[r²SCAN] V2CrGaO6 (space group R3, rhombohedral), neutral interstitial vanadium, 40-atom supercell, referenced to the pure elements (remark: doubtful): E_form = 1.0 eV
[OFR2] Cd4SeTe3 (space group Pc), neutral Te vacancy (site 2 of 3), 32-atom cell, from the pure elements (remark: doubtful: it includes the strain energy of another functional's geometry): E_form = 2.5 eV
[GGA-PBEsol] V8Ni (space group I4/mmm, tetragonal), neutral O interstitial, V-rich limit, 27-atom supercell: E_form = -3.6 eV
[GGA-PBEsol] CaMg2La (space group Fm-3m, cubic), neutral antisite Mg on the Ca sublattice, 32-atom supercell, referenced to the pure elements: E_form = 0.1 eV
[r²SCAN] Hf4Nb2Al3C3 (space group C2/c, monoclinic), neutral vacant Hf site (site 1 of 2), 24-atom supercell, referenced to the pure elements: E_form = 5.0 eV
[GGA-PBEsol] Cs4AsI (space group R-3m), neutral As vacancy, 24-atom cell, from the pure elements: E_form = 1.8 eV
[r²SCAN] ScCoCuSn (space group F-43m, cubic), neutral vacant Sc site, 32-atom supercell, referenced to the pure elements (remark: doubtful): E_form = 1.0 eV
[r²SCAN] Ti3Cu (space group Pm-3n), neutral B interstitial, 32-atom cell, Ti-rich: E_form = 0.7 eV